HSE06 predicts that polar Dion–Jacobson phase CsNdNb$_2$O$_7$ (remark: 4f levels left out) has a theoretical least direct gap of 4.11 eV. r2SCAN predicts that Ca$_3$Ag$_2$In in P4/mmm has an interband ε2 (3 eV) of 6.5 and an interband ε2 (5 eV) of 3.3. r2SCAN gives Ni$_8$As$_2$P in Immm an absorption of a small sphere in water (400 to 700 nm) of 19 μm²/μm³ and an absorption of a small sphere in water (700 to 1350 nm) of 4.5 μm²/μm³. r2SCAN gives Y$_4$NiSn$_8$ in Pmm2 a mean Bader charge (Y) of 1.58 e, a mean Bader charge (Ni) of -0.69 e and a mean Bader charge (Sn) of -0.70 e. r2SCAN predicts that RhCuAuZn in Pmmm has a states at the Fermi level per eV per atom of its element (Rh 4d) of 1.29, a states at the Fermi level per eV per atom of its element (Cu 3d) of 0.25, a states at the Fermi level per eV per atom of its element (Au 5d) of 0.13 and a states at the Fermi level per eV per atom of its element (Zn 3d) of 0.010. r2SCAN gives ZnGa$_{14}$Sn in P4/mmm an interband ε2 (3 eV) of 4.7 and an interband ε2 (5 eV) of 0.95. r²SCAN+rVV10 gives La$_2$SiO$_4$I$_2$ in P$\bar{1}$ a formation energy of -3.08 eV/atom. HSE06 predicts that Sr$_3$Fe$_2$SnO$_9$ in P$\bar{3}$m1 has a theoretical gap of one spin of 2.72 eV. r2SCAN predicts that the 119Sn Mössbauer effect in Mg$_2$Ir$_5$SnB$_2$ in P4/mbm has an isomer shift against CaSnO3 or SnO2 (Sn) of 1.11 mm/s, a quadrupole splitting (Sn) of -1.06 mm/s, a field gradient Vzz (Sn) of 12.8 ×10²¹ V/m² and a field gradient's asymmetry (Sn) of 0.00. r²SCAN+rVV10 predicts that K$_2$NaBAs$_2$ in C2/m has a volume of 28.5 Å³/atom. r2SCAN gives SrGaSn in P$\bar{6}$m2 a states at the Fermi level of 0.37 per eV per atom. r²SCAN+rVV10 shifted to the HSE06 gap predicts that Tl$_2$DyHoSe$_4$ in P2/m has a refractive index at long wavelengths of 2.73, an electronic permittivity of 7.45, a refractive index at 589 nm of 2.97, a birefringence at long wavelengths of 0.099, a birefringence at 589 nm of 0.127 and an onset of direct absorption at 1 per μm of 2.93 eV. HSE06 predicts that BaMnV$_2$O$_8$ in C2/m has a theoretical band gap of 3.38 eV. r²SCAN+rVV10 gives KYMgSe3 in Cmcm an energy above hull of 67 meV/atom, a cohesive energy of 4.33 eV/atom and a density of 3.84 g/cm³. r²SCAN+rVV10 predicts that YbAuBi in P6$_3$mc has a theoretical band gap with spin-orbit coupling of 0.00 eV. r2SCAN gives TiRh$_2$Al$_8$ in Immm a formation energy of -0.63 eV/atom. r2SCAN gives Mg$_3$PdGa in Pmmn a shear modulus of 29.2 GPa, a Young's modulus of 76.4 GPa, a Poisson ratio of 0.31, a density of 4.42 g/cm³, a hydrostatic bulk modulus of 65.1 GPa and a universal anisotropy index of 0.60. r2SCAN gives Eu$_2$Pb in Pnma a mean Bader basin volume (Eu) of 25.5 Å³ and a mean Bader basin volume (Pb) of 51.3 Å³. GW (G0W0@r²SCAN) gives Ba$_2$ZrS$_4$ in I4/mmm a theoretical band gap of 1.77 eV. r2SCAN predicts that Sr$_2$Ca$_6$Pt in Fm$\bar{3}$m has a net magnetic moment of 0.12 μB/atom. r2SCAN predicts that MgPt$_4$P$_6$ in C2/c has a theoretical band gap with spin-orbit coupling of 0.00 eV. r2SCAN gives CaAuGa2 in Cmcm a volume of 19.5 Å³/atom. r2SCAN predicts that HfCrAl$_6$ in P4/mmm has a theoretical band gap of 0.00 eV. r2SCAN gives SrSiH in R-3m a nearest neighbours (Si–Si) of 2.45 Å and a nearest neighbours (Sr–H) of 2.49 Å. As measured, Si (Fd-3m) has a smallest direct gap of 3.45 eV (diamond, single crystal, onset of direct transitions). GW (G0W0@r²SCAN) predicts that diamond cubic silicon has a theoretical least direct gap of 3.39 eV, a quasiparticle weight at valence top of 0.77 and a quasiparticle weight at conduction bottom of 0.79. r²SCAN+rVV10 predicts that molybdenum oxytetrafluoride in P2$_1$/c has a shear modulus of 9.7 GPa, a Young's modulus of 24.5 GPa, a Poisson ratio of 0.26, a density of 3.71 g/cm³, a hydrostatic bulk modulus of 16.8 GPa and a universal anisotropy index of 0.26. r2SCAN predicts that VMnFe4Si2 in R-3m has a site moments (V) of -0.03 μB and a site moments (Mn) of 3.01 μB. r2SCAN gives SrRuGa4 in Pmma a mean interband ε2 from 800 to 2500 nm of 21. r2SCAN predicts that Ba$_2$AgAuZn in P2$_1$/m has a nearest neighbours (Ag–Zn) of 2.68 Å, a nearest neighbours (Au–Zn) of 2.70 Å and a nearest neighbours (Ba–Au) of 3.33 Å. r2SCAN gives Sc$_2$FeB$_6$ in Pbam a mean Bader basin volume (Sc) of 9.0 Å³, a mean Bader basin volume (Fe) of 10.0 Å³ and a mean Bader basin volume (B) of 8.8 Å³. r²SCAN+rVV10 predicts that In$_2$SbSe in P4/mmm has an elastic constant (C11) of 99.3 GPa, an elastic constant (C12) of 54.6 GPa, an elastic constant (C13) of 28.6 GPa, an elastic constant (C33) of 133 GPa, an elastic constant (C44) of 27.1 GPa and an elastic constant (C66) of 44.2 GPa. r²SCAN+rVV10 predicts that Cs$_3$AgMg$_2$Br$_8$ in P$\bar{3}$m1 has an energy above hull of 59 meV/atom, a cohesive energy of 3.16 eV/atom and a density of 3.94 g/cm³.